Computed values

N2 adsorbed on Si(100)-(2×1), with one F on each dimer atom, coverage 0.85 per nm², intact
functional: r2SCAN+rVV10
surface deformation energy: 0.01 eV
adsorbate deformation energy: 0.00 eV
adsorbate-slab interaction energy, excluding deformation energies: -0.19 eV
dispersion component of the adsorption energy from the nonlocal correlation functional: -0.11 eV
ΔE_ZPE on adsorption: 0.03 eV
top harmonic vibrational wavenumber of the adsorbate: 2431 cm^-1

amorphous In-Ga-Zn-O (In:Ga:Zn = 10:1:1), In atom (bonded to 6 O; 3.62 Å from the defect) at interstitial H (charge +1; as a hydroxyl; nearest metals Zn at 2.5 Å, In at 2.8 Å, In at 2.9 Å, In at 3.0 Å and In at 3.0 Å)
functional: r2SCAN meta-GGA
remark: such values missed their lab check, which had only other elements; a learned potential made the glass; the structure isn't a minimum in HSE06; includes a lasting rearrangement of the glass
indium-115 quadrupolar coupling C_Q: 116 MHz
η_Q: 0.74

the gas-phase protolysis SiCl(CH3)(OH)2 + H2O → SiCl(OH)3 + CH4
functional: PBE0-D3(BJ)//ωB97X-D3(BJ)
remark: the same calculation in ωB97M-V missed its lab check on activation energies; a lower saddle may exist
ΔH‡(298 K) relative to separated reactants on the singlet surface: 144.4 kJ mol⁻¹

Ni substitution for Ti at the (113) TB of C54 TiSi2, one solute per 0.72 nm² of boundary, lattice parameters ordered a < b < c
functional: DFT (PBEsol)
remark: not checked against measurements
minimum segregation energy over all sites, relative to a substitutional site in bulk TiSi2 (negative if bound): -1.80 eV

Mg-doped rocksalt ZnS with 16.7% of the cation sites substituted, fully relaxed, single Zn40Mg8S48 SQS
functional: HSE06 on r2SCAN+rVV10 geometries
remark: not checked against measurements
E_VBM − E_VBM(wurtzite), aligned at the anions: 0.20 eV
conduction band edge position relative to the wurtzite conduction band edge, aligned at the anions: -2.01 eV

polar orthorhombic ZrO2 (space group Pca2_1) with 12.5% of the cations replaced by La and 6.25% by Mo, zero stress, single Zr26La4Mo2O64 SQS, single domain, axis 1 ∥ long axis, axis 3 ∥ P (fluorite reference)
functional: DFT-LDA
remark: not checked against measurements
piezoelectric stress coefficient e33: -2.14 C/m²
piezoelectric stress coefficient e31: -0.85 C/m²
piezoelectric stress coefficient e32: -0.77 C/m²
piezoelectric stress coefficient e15: 0.03 C/m²
piezoelectric stress coefficient e24: 1.19 C/m²

(101) surface of α-cristobalite SiO2 with a single-silanol density of 4.9 nm⁻², etch step (*O)3SiF + HF(g) + H2O(g) → (*O)2SiF2 + *OH + H2O(g) (HF breaking the Si-O back bond, with H2O as the proton's relay; biaxially strained by -2%), computational cell spanning 1.57 nm² in the surface plane
functional: HSE06-D3(BJ)//r2SCAN+rVV10 with a ωB97M-V cluster correction
remark: r2SCAN+rVV10 missed its lab check on barriers; a better way to the gas may need less
effective activation energy E_a,eff (largest rise from any state to any subsequent state, desorption included): 1.48 eV

amorphous In-Ga-Zn-O (In:Ga:Zn = 1:1:2), O atom (bonded to 3 In and 1 Zn; 2.89 Å from the defect) at interstitial H (charge -1; as a hydroxyl; nearest metals Zn at 2.4 Å, In at 2.6 Å, In at 2.7 Å, Ga at 2.9 Å and Zn at 2.9 Å)
functional: r2SCAN meta-GGA
remark: not checked against measurements; a learned potential made the glass; it may ionize in a larger cell; metals trap two of the electrons, and in HSE06 such forms are almost never as stable as charge +1; includes a lasting rearrangement of the glass; without the cell's charged background, about 0.2 eV higher per unit of positive charge; with the core hole its sign may differ
O 1s binding energy shift without final-state effects, relative to the O average in the defect-free film: 0.03 eV
ΔE_B(O 1s, initial state) with respect to the same site in the defect-free cell: -0.15 eV

unimolecular decomposition of AsH2(NiPr2)(g) to AsH(NiPr2)(g) and H(g)
functional: PBE0-D3(BJ)//ωB97X-D3(BJ)
remark: not checked against measurements
energy required to break the bond at T = 0 K: 2.64 eV

reaction Rh(MeCp)(chd)* + O* → Rh(MeCp)* + cyclo[CH(O)CH2CH2CHCHCH]* on Rh(111), chd: 1,3-cyclohexadiene
functional: optB88-vdW//rev-vdW-DF2
remark: this method puts whole depositions too far uphill
reaction energy with each species adsorbed separately: -1.72 eV

HfO2(-111) (monoclinic, hydroxylated, terminal OH 2.3/nm², bridging OH 2.3/nm²), band of the symmetric Si-Cl stretch of Cl bonded to Si (mixed with the Hf-O stretch of O bonded to Hf and Si; Si-Si stretch of Si bonded to three Cl and Si; the higher in wavenumber of 2 such; one mode per cell) at the reacting site after the step O-H* + Si2Cl6 → O-Si(SiCl3)Cl2* + HCl (SiCl3 = trichlorosilyl), cell covering 1.3 square nanometres
functional: DFT (PBEsol)
remark: not checked against measurements; the product may have lower forms
per-cell infrared absorption intensity for light polarized normal to the surface: 120 km/mol

amorphous In-Ga oxide (In:Ga = 1:1), O atom (bonded to 2 In and 2 Ga; 3.54 Å from the defect) at interstitial H (charge -1; as a hydroxyl; nearest metals Ga at 2.4 Å, Ga at 2.6 Å, Ga at 2.6 Å, In at 2.7 Å and In at 3.4 Å)
functional: r2SCAN meta-GGA
remark: not checked against measurements; a learned potential made the glass; metals trap two of the electrons, and in HSE06 such forms are almost never as stable as charge +1; without the cell's charged background, about 0.2 eV higher per unit of positive charge; with the core hole its sign may differ
O 1s binding energy shift without final-state effects, relative to the O average in the defect-free film: 0.24 eV
ΔE_B(O 1s, initial state) with respect to the same site in the defect-free cell: 0.07 eV

zinc-blende ZnS in F-43m, Sr on Zn's site
functional: DD-RSH-CAM
highest stable charge q: 1 e
lowest stable defect charge state: 0.00 e

clean strained-Ge (001) surface (2×1, −3.0% in-plane strain), neutral As atom on Ge's site, cell cross-section 1.20 nm² parallel to the surface
functional: rev-vdW-DF2//r2SCAN+rVV10
remark: r2SCAN+rVV10 missed its lab check
segregation energy from the ninth to the second atomic layer, negative if favourable: -0.84 eV

AlGa3P4 in P-43m, #215, Pd_Al, ordered alloy
functional: DD-RSH-CAM
zero-phonon line (ZPL) for electron capture at q = 0: 1.46 eV
reorganisation energy λ for electron capture by a centre of charge 0: 0.21 eV
average phonon energy for electron capture in charge state 0: 29 meV
lower bound to the Huang-Rhys S factor for electron capture at a centre in charge state 0: 7.5
classical NMP barrier (e⁻ capture, initial charge state 0): 1.80 eV
emission peak energy for radiative electron capture in charge state 0: 1.24 eV

Br:CdSe in the wurtzite (P6₃mc) phase at [Br] = 1.1×10²¹ cm⁻³ (6.25% of the Se sites), ordered neutral dopants, r2SCAN+rVV10 lattice parameters of the pristine host, spin-orbit coupling neglected
functional: r2SCAN meta-GGA
remark: not checked against measurements
height of the Fermi level above the conduction band bottom in the undoped crystal with the same free-electron density and a uniform neutralising background: 1.508 eV

TiSi in Pnma, #62, iron diffusion by exchange with a vacancy, on the Ti site, paired with a V_Ti, axes b < c < a, rich limits from the pure elements or spontaneous vacancy formation, competing phases ignored
functional: r2SCAN meta-GGA
remark: this method missed its lab check; diffusion in real samples may be far faster
E_a for diffusion, equilibrium c_v, Ti-rich: 6.30 eV
E_a for diffusion, equilibrium c_v, Si-rich: 4.69 eV

rhombohedral InGaZnO4 (R3m) with Sc substituting for 11.1% of the Zn (1.4×10²¹ dopants per cm³), gallium and zinc occupying different crystal layers, neutral dopant superlattice, r2SCAN cell parameters of the undoped host, SOC excluded
functional: r2SCAN meta-GGA
remark: not checked against measurements
number of conduction electrons per impurity atom: 1

amorphous InGaZnO4 (cooled at 270 K/ps), O atom (of a hydroxyl; neighbours Zn at 2.04 Å (which has 5 O), In at 2.22 Å (6 O); H at 0.972 Å; 0.97 Å from the defect) at interstitial H (charge +1; as a hydroxyl; nearest metals Zn at 2.5 Å, Ga at 2.6 Å, In at 2.6 Å, Zn at 2.9 Å and In at 3.1 Å), 1 eV broadening, energy scale calibrated to ZnO's measured peak
functional: LAK with a full core hole on r2SCAN geometries
remark: such values missed their lab check; a learned potential made the glass
O K-edge absorption onset at a cross section of 0.25 Mb: 533.01 eV
center of mass of the O K-edge XAS spectrum between 528 and 548 eV: 538.99 eV
O K-edge XAS peak position (1st of 2 peaks): 535.6 eV
O K-edge NEXAFS peak energy (2nd peak out of 2): 537.8 eV

gas-phase ligand exchange Ru(CH3)Cp(CO)2 + AlCl3 → RuCpCl(CO)2 + Al(CH3)Cl2
functional: ωB97X-D3(BJ)
entropy of reaction at 298 K and 1 bar: 22.6 J/(mol K)
zero-point energy correction to the reaction enthalpy: -4.0 kJ mol⁻¹

GeO2/Ge(001) interface with Sb substituting the Ge of a dangling bond backed by two Ge and one O, at a depth of 0.8 Å in the Ge from interface 1
functional: r2SCAN meta-GGA
remark: one site in one model; one charge is only metastable; the same calculation in HSE06 missed its lab check
E(+1/0) − E_V, with E_V of Ge: -1.36 eV

amorphous gallium zinc oxide with an atomic Ga:Zn ratio of 2:1, O atom (bonded to 2 Ga and 1 Zn at 1.83 to 2.13 Å), pristine structure from quench run 3
functional: LAK on r2SCAN geometries
remark: such values missed their lab check; a learned potential made the glass; the sign means little, as η is near 1
C_Q (e²qQ/h) of ¹⁷O: -4.50 MHz

V at an Zr site in a-Ru50Zr50, averaged over sites
functional: RPBE on r2SCAN geometries
remark: not checked against measurements; a learned potential made the glass; only 1 site gave a value; sites were chosen for an easy hop of the host's atom
dopant–vacancy pair binding energy, adjacent Zr vacancy, positive if attractive: -0.20 eV
migration barrier into a neighboring Zr vacancy: 0.47 eV

amorphous indium zinc oxide with an atomic In:Zn ratio of 1:3, Zn atom (bonded to 3 O; 1.88 Å from the defect) at an O vacancy (charge +2; the missing O was bonded to 4 Zn; nearest metals Zn at 1.5 Å, Zn at 1.9 Å, Zn at 2.8 Å, Zn at 2.9 Å and Zn at 3.0 Å)
functional: LAK on r2SCAN geometries
remark: such values missed their lab check; a learned potential made the glass; includes a lasting rearrangement of the glass
⁶⁷Zn quadrupolar coupling constant C_Q: 47.2 MHz